DFT results

r²SCAN, against HSE06's band edges gives an interstitial H atom in Al1 In1 O3 (P6$_3$/mmc) a depth of the donor charge transition level from the CBM of 0.41 eV, a depth ΔE of the deepest defect level from the closer of E$_c$ and E$_v$ of 0.41 eV, an E$_A$ − E$_V$ of 3.64 eV and a formation energy of H_i⁺ at the VBM relative to H$_2$ gas of -1.36 eV. r²SCAN+rVV10 gives Bi1 O1 Y3 (Pm-3m) a theoretical density of 7.47 g/cm3, an energy above the lowest-energy combination of other phases of 291 meV/atom, a cohesion energy of 5.18 eV/atom and a total density of states (TDOS) at E$_F$ of 0.91 per eV per atom. r²SCAN predicts that Pt15 Se16 V1 (Fmm2) has a cell volume per atom of 21.7 Å³/atom. r²SCAN predicts that sulvanite-type Cu$_3$TaSe$_4$ has a donor level depth E$_C$ − E$_D$ (hydrogenic model) of 355.2 meV, an a$_B$* of a hydrogen-like donor of 2.93 Å and an effective static dielectric constant seen by a point charge of 6.8. r²SCAN gives Al2 C2 Hf1 Nb3 (P6$_3$/mmc) a magnetic moment of 0.00 μB per atom. r²SCAN+rVV10 predicts that Al1 Cu1 Mg2 Te4 (I-42m) has a formation energy per atom of -0.69 eV/atom. r²SCAN+rVV10 predicts that a neutral Sb vacancy in RbSbSe2 (C2/c) has a M$_{tot}$(with vacancy) − M$_{tot}$(pristine) of 1 μB. r²SCAN gives La5 P12 Ru19 (P-62m) a compression modulus of 207 GPa. r²SCAN+rVV10 gives AgHC2O2 (P21/c) a theoretical density of 4.31 g/cm3, an energy above the lowest-energy combination of other phases of 246 meV/atom and a cohesion energy of 4.98 eV/atom. r²SCANh gives Sr15CaIn16O40 (P1) a formation energy per atom of -2.36 eV/atom. r²SCAN gives Al1 Sc2 (P6$_3$/mmc) a cell volume per atom of 21.3 Å³/atom. r²SCAN gives Ag1 Ca1 Sr1 (C2/m) a compression modulus of 22 GPa. r²SCAN gives Al2 Mg1 N4 Si1 (I-42m) an equilibrium crystal shape (ECS) elongation of 1, a particle flatness (Wulff model) of 1.01, an area fraction of the dominant facet family in the Wulff shape of 63 %, a mean surface energy of the equilibrium morphology of 2.397 J m⁻², a formation energy E$_f$ of 5 nm NPs of -1.249 eV/atom and a sphericity of the equilibrium crystal shape of 0.90. r²SCAN gives Cu4 Hg1 S8 Si2 Zn1 (P-42m) a formation energy per atom of -0.58 eV/atom. r²SCAN predicts that Pt3 Ru1 (P4/nmm) has a cell volume per atom of 14.8 Å³/atom. r²SCAN predicts that ThFe3Al2 (P6/mmm) has an average vacancy-set energy of 2.06 eV.